Simulation summary

PBEsol run on hexagonal La2O2S [P-3m1] (remark: without LO-TO splitting) finished: maximum zone-center phonon frequency (no LO-TO splitting) = 404 cm-1
rev-vdW-DF2 run on ordered Cd0.75Hg0.25Te [R3m, #160] finished: calculated band-gap energy = 0.00 eV; vs measured: Cd0.75Hg0.25Te (alloy, F-43m): optical gap = 1.15 eV (film, electrodeposited as x = 0.72, annealed at 300 C with Hg loss, optical absorption)